compound	space group	method	shear modulus [GPa]	elastic modulus [GPa]	Poisson's ratio σ	calculated density [g/cm3]	modulus of hydrostatic compression [GPa]	A_U
Mg-In compound Mg2In	Pmmn, orthorhombic	DFT (r2SCAN)	19.7	51.7	0.31	3.99	45.6	0.30
Mo-Pd-Pt compound MoPd2Pt	I4/mmm, tetragonal	DFT (r2SCAN)	105	276	0.32	14	249	0.59
La-Fe-Zn compound La4FeZn	C2/c, monoclinic	DFT (r2SCAN)	12.7	33.3	0.32	6.28	29.5	0.74
SrGaAlS4 (strontium gallium aluminum sulfide)	P4/nbm, tetragonal	DFT (r2SCAN)	24.5	60.7	0.24	3.11	37.4	0.51